Simulation summary

crystal; space group; system; theory; G_Hill [GPa]; polycrystalline Young's modulus (Hill) [GPa]; elastic constant C11 [GPa]; elastic constant C12 [GPa]; elastic constant C13 [GPa]; elastic constant C33 [GPa]
HfTaZr2Nb2N6; No. 156; 1 + 1 superlattice; PET-OMat-S (machine-learned potential); 105.3; 279.0; 397.4; 178.8; 223.1; 350.5